Calculated properties

cubic Laves phase Ir2Gd; r2SCAN; G 88.5 GPa; Young's modulus E 233 GPa; Poisson's ratio 0.31; ρ_calc 16.6 g/cc; bulk modulus (K) 209 GPa; universal elastic anisotropy (AU) 0.22
ordered BaTe0.75Se0.25 (space group Cmmm, No. 65); r²SCAN+rVV10; G 19.7 GPa; Young's modulus E 49.5 GPa; Poisson's ratio 0.26; ρ_calc 5.07 g/cc; bulk modulus (K) 34.1 GPa; universal elastic anisotropy (AU) 1.4